Simulation summary

DFT-PBEsol predicts that a neutral Co vacancy (5-fold site) in Y2Co3ZnGe4 [P-4m2] (30-atom cell, from the pure elements) has a defect formation energy of 0.6 eV.
DFT-HSE06 gives Sc substituting for Co in L10 CoPt [P4/mmm] (1 in 16) (remark: doubtful: it includes the strain energy of another functional's geometry) an energy of substitution of -2.9 eV.
OFR2 predicts that substitutional Nb on the Ta site (next to 4 Mo and 4 W) in Ta$_4$W$_3$Mo intermetallic [Pmmm] (1-in-16 replacement) has a density of states within about 0.4 eV of the Fermi energy of 0.797 states/eV per atom.
DFT-HSE06 predicts that a neutral In vacancy in In2PAs [P3m1] (36-atom cell) has a density of states within about 0.4 eV of the Fermi energy of 0.311 states/eV per atom.
rVV10 predicts that a free-standing 2D crystal of Zr$_3$S$_2$Se$_4$ [C2/m] (3L) has an energy of cleavage of 0.4 J/m2.
DFT-PBEsol gives a film with its surfaces parallel to the (100) planes of NiAgZn$_4$ intermetallic (approximately 13 Å in thickness, {001}-oriented in the parent tetragonal frame, cadmium in place of the outermost zinc) a nearest-neighbor distance averaged over all atoms of 2.564 Å, a thickness t measured between outermost atomic centres of 12.06 Å and a separation between a replacement atom and the closest atom in the rest of the thin film of 2.697 Å.
DFT-HSE06 gives TiNb2Ge6 [C222] an elastic-constant Debye temperature T$_D$ of 516.1 K.
DFT-r2SCAN predicts that a neutral Ni vacancy in TiFeNiAl intermetallic [F$\bar{4}$3m] (periodic cell with 32 atoms) (remark: doubtful: the cell, or its vacuum, may be too small for this result) has a largest on-site spin moment of 1.429 μB.
WC gives a neutral Cu vacancy (site 1 of 3) in Mg$_4$RhCu$_3$ intermetallic [P4/mmm] (periodic cell with 32 atoms) a density of states within about 0.4 eV of the Fermi energy of 0.393 states/eV per atom.
DFT-r2SCAN gives the tantalum aluminum boride Ta$_3$AlB$_8$ [P6/mmm] (remark: doubtful: the average over energy may be far from the value at the Fermi level itself, and can even change the other way) a density of states within about 0.4 eV of the Fermi energy of 0.226 states/eV per atom.
DFT-PBEsol predicts that a neutral C vacancy (site 2 of 2) in vanadium carbide V$_4$C$_3$ [Cmmm] (V-rich limit, 28-atom supercell) has a defect formation energy of -0.6 eV.
DFT (LDA) gives a neutral Zr vacancy in ZrSnS$_3$Se [C2/m] (24-atom cell, μ$_i$ = μ$_i$(pure element)) (remark: doubtful: it includes the strain energy of another functional's geometry) a defect formation energy of 7.5 eV.
DFT-r2SCAN predicts that a neutral W vacancy (site 1 of 3) in TaNb$_4$W$_5$ intermetallic [P4/mmm] (40-atom cell, μ$_i$ = μ$_i$(pure element)) has a defect formation energy of 3.0 eV.
DFT-PBEsol predicts that CoPd$_2$ intermetallic [C2/m] has a bulk modulus K of 206 GPa.
MVS gives the (001) surface of lanthanum copper germanide LaCuGe$_2$ [Cmcm] (slab thickness = 8.4 Å) a density of states within about 0.2 eV of the Fermi energy of 0.379 states/eV per atom.
DFT-HSE06 gives substitutional Cl on the Se site in manganese monoselenide [P4/nmm] (1-in-16 replacement) (remark: doubtful) a net μ$_{spin}$ per cell of 0.000 μB and a largest on-site spin moment of 4.345 μB.
DFT-PBEsol gives the (100) surface of uranium iron arsenide UFeAs$_2$ [P4/nmm] (slab thickness = 5.9 Å) a nearest-neighbor distance averaged over all atoms of 2.519 Å, a height difference between the highest and lowest nuclei in the film of 4.217 Å and a shortest interatomic distance of 2.284 Å.
DFT-PBEsol predicts that a neutral Se-on-Na antisite defect in NaPoSe$_2$ [I4$_1$/amd] (32-atom cell, μ$_i$ = μ$_i$(pure element)) (remark: doubtful) has a defect formation energy of 3.2 eV.
DFT-PBEsol gives a free-standing 2D crystal of vanadium cadmium bromide V$_2$CdBr$_6$ a largest on-site spin moment of 2.615 μB.
DFT-r2SCAN gives the strontium osmium rhodium oxide Sr$_2$OsRhO$_6$ [R$\bar{3}$] a largest on-site spin moment of 1.924 μB and a median optical transition energy of 2.357 eV.
DFT-PBEsol gives the (010) surface of LaCoAl [C2/m] (6.6 Å film) a density of states within about 0.2 eV of the Fermi energy of 0.815 states/eV per atom.
DFT-PBEsol predicts that substitutional Sc on the Nb site in rhombohedral potassium metaniobate (1-in-7 replacement) has a lattice parameter a of 5.679 Å, a c-axis lattice parameter of 6.962 Å, an average nearest-neighbor distance at the 6-coordinate dopant site of 2.090 Å and a volumetric strain based on volume per atom of 1.039 %.
r2SCAN+D3(BJ) gives a neutral Nb-on-Ta antisite defect (14-fold site) in Ta$_2$NbW$_4$ intermetallic [Cm] (28-atom cell, μ$_i$ = μ$_i$(pure element)) a defect formation energy of 0.0 eV.
DFT-r2SCAN gives the (100) surface of LaRhPdP2 [P4/nmm] (8.4 Å film) an electron work function of 4.0 eV.
DFT-PBEsol predicts that the cesium iron bromide Cs$_3$FeBr$_5$ [I4/mcm] has a largest on-site spin moment of 3.322 μB.
GAM gives substitutional Mn on the Si site in fluorite-type nickel disilicide (1-in-16 replacement) an energy of substitution of 0.8 eV.
DFT-PBEsol gives FeAgPd$_5$Cu$_2$ intermetallic [Fmm2] a mean nearest-neighbour (NN) distance of silver for a coordination number of 12 of 2.729 Å.
DFT-PBEsol predicts that the (001) surface of zinc vanadium oxide ZnVO$_3$ [P$\bar{1}$] (slab thickness = 5.0 Å) has an E$_{vac}$ − E$_{VBM}$ of 4.6 eV.
vdW-DF3-opt2 predicts that the (100) surface of lanthanum scandium bismuth antimonide La$_2$Sc$_2$BiSb [I4mm] (slab thickness = 4.5 Å) (remark: doubtful: it includes the strain energy of another functional's geometry) has a surface energy σ of 1.1 J/m2.
DFT-PBEsol predicts that Cs$_2$GaH$_4$Cl [P4/mmm] has a volume per atom of 26 Å³ per atom.
DFT-HSE06 gives the lanthanum aluminum selenide LaAlSe$_2$ [Pmc2$_1$] a lattice parameter a of 4.140 Å, a b-axis lattice constant of 5.896 Å, a c-axis lattice parameter of 8.066 Å, a density ρ of 5.463 g/cm^3, a nearest-neighbor distance averaged over all atoms of 2.633 Å and an average distance between each Al atom and its closest neighbour of 2.443 Å.
SevenNet-l3i5 (machine-learned potential) gives BaZn$_2$Bi$_2$ intermetallic [I4/mmm] a formation energy of -0.4 eV per atom.